Task: estimate the PBEsol on HSE06 geometries result for a Cd_Al center in AlN (charge 0, spin 1/2, about C3v symmetry, nucleus: Al with 4 N at 1.89 to 1.92 Å, 7.14 Å from the atom with the most spin) (remark: the isotropic part lacks core polarization).
Answer: isotropic component of the aluminum-27 hyperfine interaction 2.59 MHz and b(²⁷Al) = (A_∥ − A_iso)/2 0.60 MHz

Q: What does DD-PBE0 on HSE06 geometries give for a Pd_Al center in α-Al2O3 (charge -1, spin 1, about C3 symmetry, nucleus: Al with 6 O at 1.84 to 2.01 Å, 2.8 Å from the atom with the most spin, mean of 3 alike) (remark: the isotropic part lacks core polarization)?
A: The isotropic component of the aluminum-27 hyperfine interaction is -2.79 MHz and the b(²⁷Al) = (A_∥ − A_iso)/2 is 0.69 MHz.